Simulation summary

Tl3In(AsO4)2 (C2/m); r²SCAN; mean atoms-in-molecules (AIM) charge on Tl 0.79 e; mean atoms-in-molecules (AIM) charge on In 2.09 e; mean atoms-in-molecules (AIM) charge on As 2.79 e; mean atoms-in-molecules (AIM) charge on O -1.25 e
Rh1 Sr1 Zn3 (C2/m, No. 12); r²SCAN; mean atoms-in-molecules (AIM) charge on Sr 1.38 e; mean atoms-in-molecules (AIM) charge on Rh -1.08 e; mean atoms-in-molecules (AIM) charge on Zn -0.10 e
Co2 S3 V1 (P2₁/m, No. 11); r2SCAN+rVV10; mean atoms-in-molecules (AIM) charge on Co 0.55 e; mean atoms-in-molecules (AIM) charge on V 1.39 e; mean atoms-in-molecules (AIM) charge on S -0.83 e
C₁₀H₆F₄I₂N₂S (P1̄, No. 2); r2SCAN+rVV10; mean atoms-in-molecules (AIM) charge on C 0.41 e; mean atoms-in-molecules (AIM) charge on H 0.16 e; mean atoms-in-molecules (AIM) charge on N -1.32 e; mean atoms-in-molecules (AIM) charge on S -0.12 e; mean atoms-in-molecules (AIM) charge on I 0.23 e; mean atoms-in-molecules (AIM) charge on F -0.68 e
F6 Na3 Sb1 (P2₁/c, No. 14); r²SCAN; mean atoms-in-molecules (AIM) charge on Na 0.91 e; mean atoms-in-molecules (AIM) charge on Sb 2.24 e; mean atoms-in-molecules (AIM) charge on F -0.83 e
Al1 Ca1 Ge5 Mn6 (Cm, No. 8); r²SCAN; mean atoms-in-molecules (AIM) charge on Ca 1.33 e; mean atoms-in-molecules (AIM) charge on Mn 0.30 e; mean atoms-in-molecules (AIM) charge on Al 0.75 e; mean atoms-in-molecules (AIM) charge on Ge -0.78 e
Ba4 Pd1 Sr2 (C2/m, No. 12); r²SCAN; mean atoms-in-molecules (AIM) charge on Ba 0.41 e; mean atoms-in-molecules (AIM) charge on Sr 0.18 e; mean atoms-in-molecules (AIM) charge on Pd -2.01 e
Al4 La3 (Immm, No. 71); r²SCAN; mean atoms-in-molecules (AIM) charge on La 1.26 e; mean atoms-in-molecules (AIM) charge on Al -0.95 e
Ba6 S3 Se2 Te1 (C2/m, No. 12); r2SCAN+rVV10; mean atoms-in-molecules (AIM) charge on Ba 1.44 e; mean atoms-in-molecules (AIM) charge on Te -1.37 e; mean atoms-in-molecules (AIM) charge on Se -1.44 e; mean atoms-in-molecules (AIM) charge on S -1.47 e
Al1 Fe1 Hf1 Ir1 (F4̄3m, No. 216); r²SCAN; mean atoms-in-molecules (AIM) charge on Hf 1.65 e; mean atoms-in-molecules (AIM) charge on Fe -0.63 e; mean atoms-in-molecules (AIM) charge on Ir -2.89 e; mean atoms-in-molecules (AIM) charge on Al 1.87 e
Cu1 S1 Se1 Y1 (P3m1, No. 156); r²SCAN; mean atoms-in-molecules (AIM) charge on Y 1.97 e; mean atoms-in-molecules (AIM) charge on Cu 0.44 e; mean atoms-in-molecules (AIM) charge on Se -1.13 e; mean atoms-in-molecules (AIM) charge on S -1.28 e
Br1 C2 Ca1 Yb1 (P1̄, No. 2); r²SCAN; mean atoms-in-molecules (AIM) charge on Ca 1.45 e; mean atoms-in-molecules (AIM) charge on Yb 1.54 e; mean atoms-in-molecules (AIM) charge on C -1.06 e; mean atoms-in-molecules (AIM) charge on Br -0.86 e
Bi2 In2 Y5 (Cmce, No. 64); r2SCAN+rVV10; mean atoms-in-molecules (AIM) charge on Y 1.55 e; mean atoms-in-molecules (AIM) charge on In -2.04 e; mean atoms-in-molecules (AIM) charge on Bi -1.84 e
La3Pd20Si6 (Fm-3m); r²SCAN; mean atoms-in-molecules (AIM) charge on La 1.62 e; mean atoms-in-molecules (AIM) charge on Pd -0.47 e; mean atoms-in-molecules (AIM) charge on Si 0.77 e
Al1 Sc3 Zn8 (R3m, No. 160); r²SCAN; mean atoms-in-molecules (AIM) charge on Sc 1.44 e; mean atoms-in-molecules (AIM) charge on Zn -0.57 e; mean atoms-in-molecules (AIM) charge on Al 0.23 e
Ni1 O8 Pb1 S2 (C2/m, No. 12); r2SCAN+U; mean atoms-in-molecules (AIM) charge on Pb 1.61 e; mean atoms-in-molecules (AIM) charge on Ni 1.48 e; mean atoms-in-molecules (AIM) charge on S 4.09 e; mean atoms-in-molecules (AIM) charge on O -1.41 e
Ir1 Pd2 Pt3 (C2/m, No. 12); r²SCAN; mean atoms-in-molecules (AIM) charge on Ir 0.11 e; mean atoms-in-molecules (AIM) charge on Pd 0.08 e; mean atoms-in-molecules (AIM) charge on Pt -0.09 e
Br2 Cl1 Ge1 Rb1 (P4/mmm, No. 123); r2SCAN+rVV10; mean atoms-in-molecules (AIM) charge on Rb 0.89 e; mean atoms-in-molecules (AIM) charge on Ge 1.06 e; mean atoms-in-molecules (AIM) charge on Br -0.63 e; mean atoms-in-molecules (AIM) charge on Cl -0.69 e
Co2 Ga2 Sr1 (I4/mmm, No. 139); r²SCAN; mean atoms-in-molecules (AIM) charge on Sr 1.38 e; mean atoms-in-molecules (AIM) charge on Co -0.34 e; mean atoms-in-molecules (AIM) charge on Ga -0.35 e
NaFe₄Sb₁₂ skutterudite; r²SCAN; mean atoms-in-molecules (AIM) charge on Na 0.85 e; mean atoms-in-molecules (AIM) charge on Fe 0.05 e; mean atoms-in-molecules (AIM) charge on Sb -0.09 e
Nb3RuPt2 (Pmma); r²SCAN; mean atoms-in-molecules (AIM) charge on Nb 1.15 e; mean atoms-in-molecules (AIM) charge on Ru -0.94 e; mean atoms-in-molecules (AIM) charge on Pt -1.25 e
Ca1 S3 Sc2 (P3̄m1, No. 164); r²SCAN; mean atoms-in-molecules (AIM) charge on Ca 1.46 e; mean atoms-in-molecules (AIM) charge on Sc 1.64 e; mean atoms-in-molecules (AIM) charge on S -1.58 e
Nb1 S4 (C2/c, No. 15); r2SCAN+rVV10; mean atoms-in-molecules (AIM) charge on Nb 1.70 e; mean atoms-in-molecules (AIM) charge on S -0.42 e
θ-CuGa₂; r²SCAN; mean atoms-in-molecules (AIM) charge on Cu -0.23 e; mean atoms-in-molecules (AIM) charge on Ga 0.12 e